DFT results

The reaction Zr(CH3)3* + F* + CH4(g) → Zr(CH3)4* + HF(g) at a top Zr atom (originally bonded to 6 F) on β-ZrF4 (100) facet (in-plane supercell area: 1.54 nm2) was studied in ωB97M-V//r2SCAN+rVV10 (remark: not checked against measurements), where its reaction energy of ligand uptake equals 3.13 eV.
The reaction AlBr2* + F* + HBr(g) → AlBr3* + HF(g) at a top Al atom (originally bonded to 3 O and 3 F) on fluorinated α-Al2O3(0001), with 15.3 F per nm² (1.37 nm² cell) was studied in rev-vdW-DF2//r2SCAN+rVV10 (remark: not checked against measurements; a state may be metastable), where its reaction energy of ligand uptake equals 0.82 eV.
The reaction Sc(acac)* + F* + Sn(acac)2(g) → Sc(acac)2* + SnF(acac)(g) at a top Sc atom (originally bonded to 5 F) on ScF3(100), fivefold site (in-plane supercell area: 1.62 nm2) was studied in RPBE//r2SCAN+rVV10 (remark: not checked against measurements; a state may be metastable; crowded by its periodic images), where its reaction energy of ligand uptake equals 1.17 eV.
Within RPBE//r2SCAN+rVV10, the reaction Hf* + TMEDA(g) → Hf(TMEDA)* (TMEDA = tetramethylethylenediamine) at a top Hf atom (originally bonded to 4 O and 3 Cl) on chlorinated monoclinic HfO2(-111), with 9.2 Cl per nm² (1.31 nm² cell) (remark: not checked against measurements; includes the strain of a crowded layer; may include a rearrangement of the surface) is found to have a reaction energy of ligand uptake of -2.91 eV.
Within ωB97M-V//r2SCAN+rVV10, the reaction Y* + F* + C2H6(g) → Y(C2H5)* + HF(g) at a top Y atom (originally bonded to 8 F) on YF3(010) (1.66 nm² cell) (remark: not checked against measurements) is found to have a reaction energy of ligand uptake of 2.88 eV.
Within r2SCAN+rVV10, the reaction Ga(SCH3)2* + F* + CH3SH(g) → Ga(SCH3)3* + HF(g) at a top Ga atom (originally bonded to 3 F and 2 O) on fluorinated β-Ga2O3(010), with 11.6 F per nm² (1.37 nm² cell) (remark: not checked against measurements; a state may be metastable; the surface is metastable, as it has a lower form) is found to have a reaction energy of ligand uptake of 0.20 eV.
The reaction Pb* + F* + CH3OH(g) → Pb(OCH3)* + HF(g) at a top Pb atom (originally bonded to 7 F) on β-PbF2 (111) facet (in-plane supercell area: 1.35 nm2) was studied in r2SCAN+rVV10 (remark: not checked against measurements), where its reaction energy of ligand uptake equals 0.52 eV.
The reaction AlBr* + F* + SiBr4(g) → AlBr2* + SiFBr3(g) at the added Al atom (originally bonded to 5 F) on alpha-AlF3 (01-12) slab with one surplus AlF3 formula unit on the surface (in-plane supercell area: 1.92 nm2) was studied in r2SCAN+rVV10 (remark: not checked against measurements; a state may be metastable), where its reaction energy of ligand uptake equals -0.06 eV.
The reaction Zr(C2H5)* + F* + Zn(C2H5)2(g) → Zr(C2H5)2* + ZnF(C2H5)(g) at a top Zr atom (originally bonded to already come out onto the surface, 6.4 Å from its site, and has 6 F) on surface-fluorinated monoclinic ZrO2(-111) (F coverage: 18.0 atoms/nm²) (reconstructed surface, 1.33 nm² cell) was studied in rev-vdW-DF2//r2SCAN+rVV10 (remark: not checked against measurements; includes a rearrangement of the surface; the surface has many rebuilt forms, and lower ones may exist; the surface is metastable, as it has a lower form), where its reaction energy of ligand uptake equals 1.09 eV.
The reaction InBr2* + F* + SiBr4(g) → InBr3* + SiFBr3(g) at a top In atom (originally bonded to 3 O and 3 F) on fluorinated bixbyite In2O3(111), with 3.4 F per nm² (1.78 nm² cell) was studied in ωB97M-V//r2SCAN+rVV10 (remark: not checked against measurements; a state may be metastable), where its reaction energy of ligand uptake equals -0.98 eV.
The reaction AlCl2* + F* + SiCl4(g) → AlCl3* + SiFCl3(g) at a top Al atom (originally bonded to 3 N and 3 F) on AlN(0001), with three F for every four top Al atoms (in-plane supercell area: 1.33 nm2) was studied in rev-vdW-DF2//r2SCAN+rVV10 (remark: not checked against measurements; the polar slab has an unscreened field), where its reaction energy of ligand uptake equals -0.46 eV.
Within r2SCAN+rVV10, the reaction Zr* + NH3(g) → Zr(NH3)* at a top Zr atom (originally bonded to already come out onto the surface, 6.4 Å from its site, and has 6 F) on surface-fluorinated monoclinic ZrO2(-111) (F coverage: 18.0 atoms/nm²) (reconstructed surface, 1.33 nm² cell) (remark: not checked against measurements; includes a rearrangement of the surface; the surface has many rebuilt forms, and lower ones may exist; the surface is metastable, as it has a lower form) is found to have a reaction energy of ligand uptake of -1.46 eV.
The reaction Ag(PMe3)* + PMe3(g) → Ag(PMe3)2* at a top Ag atom (originally bonded to 4 Cl) on AgCl(100) surface (in-plane supercell area: 1.81 nm2) was studied in rev-vdW-DF2//r2SCAN+rVV10 (remark: not checked against measurements; a state is an ion pair, not a neutral adsorbed molecule; a state may be metastable; the whole slab distorted, so it may not be the real surface), where its reaction energy of ligand uptake equals -0.83 eV.
Within HSE06-D3(BJ)//r2SCAN+rVV10, the reaction Ga* + F* + SiCl4(g) → GaCl* + SiFCl3(g) at a top Ga atom (originally bonded to 5 F) on GaF3(01-12) at its fivefold site (2.01 nm² cell) (remark: not checked against measurements; a state may be metastable) is found to have a reaction energy of ligand uptake of -0.53 eV.
Within ωB97M-V//r2SCAN+rVV10, the reaction Ga(hfac)* + Cl* + Hhfac(g) → Ga(hfac)2* + HCl(g) at a top Ga atom (originally bonded to 3 N and 2 Cl) on GaN(0001), with three Cl for every four top Ga atoms (1.05 nm² cell) (remark: not checked against measurements; a state may be metastable; crowded by its periodic images; the polar slab has an unscreened field) is found to have a reaction energy of ligand uptake of 3.17 eV.
The reaction Zn(OCH3)* + CH3OH(g) → Zn(OCH3)2* + H* (on O) at a top Zn atom (originally bonded to 3 O) on bare wz-ZnO(10-10) (in-plane supercell area: 1.34 nm2) was studied in RPBE//r2SCAN+rVV10 (remark: not checked against measurements; a state may be metastable), where its reaction energy of ligand uptake equals -0.66 eV.
The reaction Co* + Cl* + H(Me2amd)(g) → Co(Me2amd)* + HCl(g) (Me2amd = N,N'-dimethylacetamidinate) at a top Co atom (originally bonded to 5 Cl) on CoCl2(10-14) surface (in-plane supercell area: 1.49 nm2) was studied in HSE06-D3(BJ)//r2SCAN+rVV10 (remark: not checked against measurements; another spin state is close in energy), where its reaction energy of ligand uptake equals 0.27 eV.
Within ωB97M-V//r2SCAN+rVV10, the reaction Ni* + Hacnac(g) → Ni(acnac)* + H* (on O) (acnac = 4-iminopent-2-en-2-olate) at a top Ni atom (originally bonded to 5 O) on adsorbate-free NiO(100) (in-plane supercell area: 1.38 nm2) (remark: not checked against measurements) is found to have a reaction energy of ligand uptake of -1.10 eV.
Within ωB97M-V//r2SCAN+rVV10, the reaction Zr(CH3)* + F* + CH4(g) → Zr(CH3)2* + HF(g) at a top Zr atom (originally bonded to 6 F) on β-ZrF4(-111) (1.80 nm² cell) (remark: not checked against measurements) is found to have a reaction energy of ligand uptake of 2.93 eV.
Within RPBE//r2SCAN+rVV10, the reaction Ca* + F* + Hhfac(g) → Ca(hfac)* + HF(g) at a top Ca atom (originally bonded to 7 F) on CaF2(111) surface (in-plane supercell area: 1.52 nm2) (remark: not checked against measurements) is found to have a reaction energy of ligand uptake of 1.08 eV.
The reaction SnH* + F* + SiH4(g) → SnH2* + SiH3F(g) at a top Sn atom (originally bonded to 5 O and 1 F) on rutile-structured SnO2(110) after surface fluorination to 9.3 F/nm² (in-plane supercell area: 1.29 nm2) was studied in HSE06-D3(BJ)//r2SCAN+rVV10 (remark: not checked against measurements; a state may be metastable; sensitive to the slab's thickness), where its reaction energy of ligand uptake equals 1.25 eV.
The reaction La* + THF(g) → La(THF)* at a top La atom (originally bonded to 9 F) on LaF3(0001) surface (in-plane supercell area: 1.33 nm2) was studied in RPBE//r2SCAN+rVV10 (remark: not checked against measurements), where its reaction energy of ligand uptake equals -0.07 eV.
The reaction Hf* + F* + HBr(g) → HfBr* + HF(g) at a top Hf atom (originally bonded to 6 F) on amorphous HfOF2 (1.39 nm² cell) was studied in ωB97M-V//r2SCAN+rVV10 (remark: not checked against measurements; one site of one small amorphous model), where its reaction energy of ligand uptake equals 0.27 eV.
Within RPBE//r2SCAN+rVV10, the reaction Zn* + THF(g) → Zn(THF)* at a top Zn atom (originally bonded to 4 Cl) on exposed (100) plane of delta-phase ZnCl2 (in-plane supercell area: 1.82 nm2) (remark: not checked against measurements) is found to have a reaction energy of ligand uptake of 0.18 eV.
Within r2SCAN+rVV10, the reaction Cd* + F* + CH4(g) → Cd(CH3)* + HF(g) at a top Cd atom (originally bonded to 7 F) on CdF2(111) (1.50 nm² cell) (remark: not checked against measurements; a state may be metastable) is found to have a reaction energy of ligand uptake of 2.14 eV.
The reaction Li* + F* + Zn(C2H5)2(g) → Li(C2H5)* + ZnF(C2H5)(g) at a top Li atom (originally bonded to 5 F) on LiF(100) surface (in-plane supercell area: 1.18 nm2) was studied in r2SCAN+rVV10 (remark: not checked against measurements), where its reaction energy of ligand uptake equals 2.53 eV.
The reaction Ni* + pyridine(g) → Ni(py)* (py = pyridine) at a top Ni atom (originally bonded to 5 Cl) on NiCl2(10-14) (1.44 nm² cell) was studied in rev-vdW-DF2//r2SCAN+rVV10 (remark: not checked against measurements), where its reaction energy of ligand uptake equals -1.30 eV.
Within rev-vdW-DF2//r2SCAN+rVV10, the reaction Mg* + CH3SH(g) → Mg(SCH3)* + H* (on O) at a top Mg atom (originally bonded to 5 O) on adsorbate-free MgO(100) (in-plane supercell area: 1.41 nm2) (remark: not checked against measurements) is found to have a reaction energy of ligand uptake of -0.36 eV.